near-interface Ge dangling bond backed by three Ge, GeO2 on Ge(001), 1.5 Å into the Ge from interface 2, total charge 0, reaction: Ge• + NH3 → Ge-NH2 + H by HISS (remark: one path at one site in one model; the bonds that change differ from those named; the released atom ends up bonded, not free; not checked against measurements) → forward barrier 1.30 eV
adsorbed layer of N atoms on Si/Ti-terminated Ti5Si3(0001), surface cell area 1.44 nm² by RPBE//rev-vdW-DF2 (remark: not checked against measurements; the program warned about an electronic state) → mean formation energy per adsorbate (0.7 per nm², against N2(g)) -3.46 eV